DFT results

| Formula | Space group | Case | Theory | Result |
|---|---|---|---|---|
| LiNbFeSn | F-43m | - | r²SCAN | cell parameter a 6.119 Å |
| In₄Ga₃AlSe₈ | P4̄2m, tetragonal | - | r²SCAN | cell parameter a 8.228 Å; lattice parameter c 6.089 Å |
| MgHf₂C | R3̄m, rhombohedral | B-on-C substitution (B_C), 1 out of 13 | r²SCAN | cell parameter a 3.281 Å; lattice parameter c 23.32 Å; average distance from the impurity site to the 6 nearest atoms 2.304 Å; volume change per atom 0.495 % |
| ZrAuGa2 | P4/mmm | - | r²SCAN | cell parameter a 4.192 Å; lattice parameter c 3.972 Å |